Simulation summary

We ran r²SCAN on Bi on P's site at the P core of the 30° Shockley partial in InP (F4̄3m) (Burgers vector 1/6⟨112⟩, line along ⟨110⟩, glide plane (111), core structure: glide set, with its core atoms paired along the line, one defect per 16.7 Å of line) and found that its distance from Bi to its nearest atom (at the core, charge 0) is 2.83 Å, its Löwdin charge of Bi (at the core, charge 0) is -0.05 e, its distance of its best site from the core's centre (charge 0) is 3.6 Å and its excess Voronoi volume of its best site in the clean core (charge 0) is 5.9 %. When Bi on Ta's site at the ⟨100⟩ edge dislocation in Ta (Im3̄m) (Burgers vector ⟨100⟩, line along ⟨011⟩, glide plane (011), one defect per 9.3 Å of line) is calculated with GGA-PBEsol, the distance from Bi to its nearest atom (in the bulk) is 2.94 Å and the Löwdin charge of Bi (in the bulk) is -0.01 e.